Simulation summary

Task: estimate the DFT (LDA) result for the (100) facet of tetragonal CoTi4 (space group I4/m) (14.0 Å film).
Answer: WF 3.64 eV

Q: What does DFT-HSE06 give for monoclinic TaAlCa2O6 (space group P21/c)?
A: The ΔE_f is -3.17 eV per atom.

Q: What does DFT-r2SCAN give for the (110) surface of WPd4Au (space group Pmmm) (6.8 Å film)?
A: The WF is 5.09 eV.

Q: What does TM give for Mo_Pd in L12 Cu3Pd (space group Pm-3m) (12.5% Mo)?
A: The density of states within about 0.4 eV of the Fermi energy is 0.500 states/eV per atom.

Task: estimate the DFT-PBEsol result for tetragonal Al3Co2Nb (space group P4/mmm).
Answer: lowest zone-center optical phonon frequency (negative if imaginary) 137.9 cm⁻¹

Task: estimate the PBEsol+DMFT result for trigonal Pt2NiI9 (space group P321).
Answer: calculated energy gap 0.26 eV

Task: estimate the DFT-r2SCAN result for the (010) facet of orthorhombic FeUSi (space group Pnma) (7.7 Å film).
Answer: density of states within about 0.2 eV of the Fermi energy 1.292 states/eV per atom

Task: estimate the PET-OMAD-S+D3(BJ) (machine-learned potential) result for rhombohedral V2SrBa2O8 (space group R-3m).
Answer: G_H 37.13 GPa, Hill-averaged Young's modulus 97.26 GPa, second-order elastic constant C11 120.5 GPa, second-order elastic constant C12 49.99 GPa, second-order elastic constant C13 64.59 GPa and second-order elastic constant C33 193.4 GPa

Q: What does optPBE-vdW give for monoclinic RhIrY5O12 (space group C2)?
A: The density of states within about 0.4 eV of the Fermi energy is 0.382 states/eV per atom, the spin polarization P close to the Fermi level is 3.55 % and the maximum local spin moment is 0.767 μB.

Q: What does r2SCAN+rVV10 give for the (001) surface of Ba2PbF6 (space group Immm) (12.8 Å film)?
A: The ionisation energy is 5.41 eV.

Q: What does DFT-HSE06 give for the (11-20) surface of KLiS (space group P63/mmc) (8.3 Å film)?
A: The ionisation energy is 4.80 eV.

Q: What does r2SCAN+rVV10 give for a two-dimensional structure of monoclinic Ga8Te3Se5 (space group Cm) (2 layers)?
A: The calculated energy gap is 1.55 eV.

Task: estimate the optB88-vdW result for La_Sr in tetragonal Ni4Sr3Sb4 (space group I-42m) (1 in 9) (remark: doubtful: it includes the strain energy of another functional's geometry).
Answer: substitution energy E_sub 0.08 eV

Task: estimate the DFT-HSE06 result for In_Mo in scheelite-type barium molybdate (1 in 4).
Answer: calculated widest band gap in the vicinity of the Fermi level 2.668 eV, total spin moment per cell 3 μB and maximum local spin moment 0.878 μB
Experiment gives undoped BaMoO4 (scheelite, I41/a) an optical gap of 4.5 eV (powder, ball-milled 5 h at 500 rpm, crystallite size 24 nm, UV-Vis absorption).

Q: What does DFT-r2SCAN give for As_Ge (4-fold site) in orthorhombic LaLiGe2 (space group Pnma) (1 in 16)?
A: The density of states within about 0.4 eV of the Fermi energy is 0.284 states/eV per atom.

Task: estimate the r2SCAN+D3(BJ) result for a two-dimensional structure of monoclinic VHf2Te6 (space group C2/m) (2 layers).
Answer: total magnetic moment per atom 0.20 μB per atom

Task: estimate the r2SCAN+rVV10 result for the (100) facet of tetragonal tripotassium vanadate (space group I-42m) (5.6 Å film).
Answer: EA 0.54 eV

Q: What does DFT (LDA) give for Pt_Ni (site 1 of 2) in triclinic Ni2Zr2P3 (space group P-1) (1 in 8)?
A: The density of states within about 0.4 eV of the Fermi energy is 0.459 states/eV per atom.

Q: What does r2SCAN+rVV10 give for Si_Ir in L10 IrV (space group P4/mmm) (1 in 16)?
A: The density of states within about 0.4 eV of the Fermi energy is 0.918 states/eV per atom.

Q: What does DFT-r2SCAN give for monoclinic Co4Rh2Ir (space group C2/m)?
A: The calculated energy gap is 0.00 eV.

Q: What does DFT-r2SCAN give for Ta4Pt4SiGe3 (space group Pm)?
A: The mean atomic volume is 15.8 Å³/atom.

Task: estimate the DFT-HSE06 result for the (11-20) facet of rhombohedral Cd3Mg2SeTe4 (space group R3m) (4.5 Å film).
Answer: EA 3.13 eV

Q: What does DFT-PBEsol give for monoclinic Zn2Hg2CdS5 (space group Cm)?
A: The hole eff. mass (directional harmonic avg.) is 0.202 m_0 and the mixing enthalpy with respect to Cm Hg3Zn2S5 and Cm Cd3Zn2S5 is 0.908 meV atom⁻¹.

Q: What does DFT (LDA) give for As_Ge in hexagonal Al3PdMg3Ge2 (space group P-62m) (16.7% As)?
A: The density of states within about 0.4 eV of the Fermi energy is 0.217 states/eV per atom.

Q: What does DFT-PBEsol give for the (11-20) facet of hexagonal InPt2Ba (space group P63/mmc) (11.6 Å film)?
A: The E_surf is 0.94 J/m^2.

Task: estimate the DFT-PBEsol result for the (110) facet of orthorhombic MoTi3 (space group Imma) (4.5 Å film).
Answer: mean NN distance 2.508 angstrom, slab thickness between the outermost nuclei 2.098 angstrom and minimum distance between any two atoms 2.470 angstrom

Task: estimate the DFT-r2SCAN result for NbV5MoMn (space group Amm2).
Answer: average distance between V and its 14 nearest neighbours 2.790 angstrom

Task: estimate the rVV10 result for a two-dimensional structure of monoclinic WTaO4 (space group Cm) (2 layers).
Answer: density of states within about 0.2 eV of the Fermi energy 0.375 states/eV per atom

Q: What does DFT-r2SCAN give for Ti substituting for Ta in TaWGe (space group P31m) (1 in 9)?
A: The substitution energy E_sub is -0.50 eV.

Q: What does MACE-MPA-0 (machine-learned potential) give for rhombohedral InSc2S (space group R-3m)?
A: The K_0 is 76 GPa.

Task: estimate the DFT-r2SCAN result for a neutral Ti vacancy (site 3 of 3) in ZrTi3C2S2 (space group P3m1) (32-atom cell).
Answer: density of states within about 0.4 eV of the Fermi energy 0.320 states/eV per atom

Task: estimate the DFT-PBEsol result for neutral Zn_i in monoclinic ZnSrB2O5 (space group C2) (27-atom cell, from the pure elements).
Answer: formation enthalpy 2.37 eV